First-principles data

Q: What does HSE06@PBE give for the Al3SbAs2(11-20) surface in P3m1, #156 (film 4.2 angstroms in thickness)?
A: The ionization energy is 5.83 eV.

Q: What does PBEsol give for the Al2O3(0001) surface in P3121, #152 (film 5.5 angstroms in thickness)?
A: The ionization energy is 6.89 eV.

Task: estimate the PBEsol result for the CdHgZnS3(11-20) surface in P3m1, #156 (film 6.0 angstroms in thickness).
Answer: ionization energy 5.83 eV

Task: estimate the r2SCAN result for the AlBAs2(11-20) surface in R3m, #160 (film 3.7 angstroms in thickness).
Answer: ionization energy 5.73 eV

Task: estimate the vdW-DF2 result for the ordered Ge0.5Si0.5O2(110) surface in C2221, #20 (film 5.1 angstroms in thickness).
Answer: ionization energy 8.72 eV

Task: estimate the LDA result for the ordered AlSe0.5S0.5(100) surface in Pmn21, #31 (film 9.4 angstroms in thickness).
Answer: ionization energy 5.36 eV

Task: estimate the PBEsol result for the (001) surface of rock-salt RbCl in Fm-3m (19.6 Å film).
Answer: ionization energy 6.05 eV

Q: What does PBE give for a free-standing 2D crystal of GeBiSbTe4 in R3m, #160 (1-layer slab) (remark: doubtful)?
A: The ionization energy is 4.64 eV.